Computed values

Within DFT-LDA, GaAl2P3 (P3m1, #156) (-2.4% (0001) biaxial strain, out-of-plane dimension fixed) is found to have a conduction-band effective mass of 0.32 mₑ. When CdS (P63mc) is measured, the electron mass is 0.2 m_e (300 K). wurtzite CdS (P63mc) was studied in DFT (PBE), where its conduction-band effective mass equals 0.12 mₑ. HfPtS4 (P2/m) was studied in PBE+D3(BJ), where its conduction-band effective mass equals 0.44 mₑ. SnZr5N8 (F-43m, #216) was studied in DFT (PBE), where its conduction-band effective mass equals 0.50 mₑ.